Computed values

formula  symmetry  case  method  energy of formation [eV/atom]
Hf3TiS3Se5  Pm, monoclinic  2D slab, number of layers: 1  PET-MAD-S 1.6+D3(BJ) (machine-learned potential)  -1.52
TaRhCuNi3  R3m, rhombohedral  -  r²SCAN  -0.24